baddeleyite-type HfO2, Ni interstitial defect, M_tot = 0 μ_B at q = 0, M_tot = 1 μ_B at q = -1 / r²SCAN (remark: one charge is never the lowest (negative U); one charge would lose its carrier to a band) / offset ΔQ of the potential energy curve minima for charge states 0 and -1 2.58 amu^½ Å / ΔR_max between charge states 0 and -1 0.19 Å
rock salt ZnO with Y on 8.33% of the cation sites and compensating vacancies on 4.17% of the cation sites, stress-free, one quasi-random Zn42Y4O48 cell / HSE06 on r2SCAN+rVV10 geometries (remark: not checked against measurements) / valence-band-edge shift from the wurtzite phase, referenced to the anions -0.04 eV / ΔE_c relative to wurtzite (anion-aligned) 0.36 eV
CoCp2 adsorbed on bare GaN(10-10), molecularly adsorbed at 1.01 per nm² / r2SCAN+rVV10 (remark: partly dissociated, with a bond stretched by over 18%) / net charge of the adsorbed species by Bader partitioning -0.01 e / adsorption-induced vacuum level shift -0.69 eV / absolute net spin population of the adsorbate from Hirshfeld analysis 1.02 Bohr magnetons
gas-phase dissociative ionization e⁻ + GeH(NMe2) → GeH + NMe2⁺ (rearranged) + 2 e⁻ / r2SCAN-D4//ωB97X-D3(BJ) (remark: not checked against measurements) / 0 K thermochemical limit for the reaction 9.18 eV
polar orthorhombic (Pca21) Hf0.25Zr0.75O2 with Ga on 6.25% of the cation sites and compensating vacancies on 1.56% of the O sites, stress-free, one quasi-random Zr23Hf7Ga2O63 cell, lowest unconstrained path found for polarization reversal in 32 formula units / r2SCAN+rVV10 (remark: not checked against measurements) / ΔE_sw (switching barrier) 27.3 meV per formula unit
the reaction Ir(CH2CHCH2)3* → Ir(CH2CHCH2)2(CH2CCH2)* + H* on Ir(111) precovered with 7.4 O per nm², 1.61 nm² cell / RPBE//rev-vdW-DF2 (remark: the barrier may be far too high, as the path may not begin at the reactant's lowest pose; it binds differently on the clean surface) / TS energy shift, covered minus clean surface, gas-referenced 0.72 eV
4H-SiC, Al–Al defect pair (Al_Si–Al_Si), 4H polytype, charge 0, spin 1, on the quasi-cubic site of Si and the quasi-cubic site of Si, about Cs symmetry, nucleus: C with 3 Si at 1.86 Å and 1 Al at 1.97 Å, 3.26 Å from the atom with the most spin, mean of 2 alike / r2SCAN on HSE06 geometries (remark: the ground state is unsure; probably depends on the cell's size) / Voronoi atomic spin population ρ 0.074 electrons
the reaction MoO2(acac)2* → MoO(acac)2* + O* on Mo(110) precovered with 4.6 NH per nm², 1.75 nm² cell, acac: acetylacetonate / harmonic transition-state theory on RPBE//rev-vdW-DF2 (remark: the barrier may be too high, as the path starts above the reactants' lowest state; the layer rearranges into a higher form than its reference, and a lower one may exist; may be too fast, as any rise to the separated fragments isn't counted) / 200 °C forward rate constant, log10(k/s⁻¹) 7.7 / 300 °C forward rate constant, log10(k/s⁻¹) 8.7 / 400 °C forward rate constant, log10(k/s⁻¹) 9.4 / log10 γ (reaction probability per gas-phase collision with the surface, no blocking by the layer, 300 °C) 0.0
rhombohedral LaAlO3, vacancy–Sr defect pair (V_O–Sr_La), charge +1, atom: Al with 5 O at 1.77 to 1.87 Å, 2.1 Å from the defect / r2SCAN ΔSCF (remark: such values missed their lab check, which had only other elements) / E_B(Al 2p) − E_B(Al 2p, perfect crystal) 0.18 eV / initial-state contribution to the Al 2p core-level shift relative to the perfect crystal 0.19 eV / ΔE_B(Al 2p) due to final-state effects (vs. the pristine host) -0.01 eV
diamond cubic Si (Fd-3m), Cl–C defect pair (Cl_i–C_Si), M_tot = 0 μ_B at q = +1, M_tot = 1 μ_B at q = 0 / DD-r2SCAN + one-dimensional multiphonon theory with HSE06 coupling (remark: other routes probably dominate; such values missed their lab check badly, and real capture can be far faster) / direct multiphonon hole capture cross-section at 300 K, charge state 0 6.2e-23 cm²
metal-insulator-metal stack (amorphous HfO2, TiN(001) electrodes), interstitial H (1.6 Å into the amorphous HfO2 from the electrode's outer plane; nearest its centre are H at 0.0 Å, Ti at 1.8 Å and Hf at 2.0 Å) in a stack / PBEsol on r2SCAN geometries (remark: atoms' shifts narrowly missed their lab check; one small model of the interface; the stack has a lower, rebuilt form; includes a wider rearrangement of the stack; atoms move off their sites) / change in initial-state N 1s binding energy caused by the defect at one atom 2.6 Å from its centre -0.09 eV / change in initial-state O 1s binding energy caused by the defect at one atom 2.8 Å from its centre 0.10 eV / change in initial-state N 1s binding energy caused by the defect at one atom 2.9 Å from its centre 0.04 eV / change in initial-state O 1s binding energy caused by the defect at one atom 3.0 Å from its centre -0.12 eV / change in initial-state O 1s binding energy caused by the defect at one atom 3.1 Å from its centre 0.14 eV / change in initial-state Ti 2p binding energy caused by the defect at one atom 3.1 Å from its centre 0.03 eV
OH/H-terminated GaAs(110) (one OH on each surface Ga, one H on each surface As), band of the symmetric Mo-O stretch of O bonded to Mo (one mode per cell) at the reacting site after the step O-H* + MoO2Cl2 → O-MoO2Cl* + HCl, simulation cell of 1.4 nm² / rev-vdW-DF2 (remark: the product may have lower forms) / average length of the stretching bonds 1.716 Å
HfZrO4 (Pc), Mg on Hf's site next to W on Hf's site, polar orthorhombic phase, Hf and Zr in alternate (001) planes, charge -1, spin 1/2, about C1 symmetry, nucleus: Mg with 6 O at 2.07 to 2.26 Å, part of the defect, 3.64 Å from the atom with the most spin / r2SCAN on HSE06 geometries / Voronoi atomic spin population ρ 0.000 electrons
alpha-Al2O3, Mg–Mg defect pair (Mg_Al–Mg_Al), charge 0, spin 1, about Ci symmetry, nucleus: O with 4 Al at 1.87 to 2.04 Å, 2.51 Å from the atom with the most spin, mean of 2 alike / r2SCAN on HSE06 geometries (remark: in a test radical the isotropic part was over 25% off the all-electron value) / ¹⁷O Fermi contact term -11.0 MHz / ¹⁷O anisotropic HFCC A_aniso (A∥ = A_iso + 2A_aniso) -12.6 MHz
the second transition state in the aqueous cleavage of the Ti-O bond of Ti(OH)3-OTi(OH)3 (a cluster model of TiO2) by F⁻, 1 further explicit water, etchant at 1 mol/L, a path on which the metal first binds the new group; at this point: Ti-O breaks / B3LYP-D4/C-PCM / length of the Ti–O bond to the leaving group 2.845 Å / magnitude of the imaginary frequency ν‡ 109 1/cm
reaction H2* + Cl* → HCl* + H* on Si-terminated MnP-type RhSi(011) (axes b < a < c) precovered with 8.8 Cl per nm², A = 1.58 nm² / rev-vdW-DF2 / d_TS(H–H) of the breaking bond 1.03 Å / d(H–Cl) at the transition state for the incipient bond 1.67 Å / imaginary frequency of the transition state (magnitude, rigid slab) 853 1/cm / net Bader charge on the adsorbate in the activated complex -0.24 e / ZPE difference between transition state and initial state -0.11 eV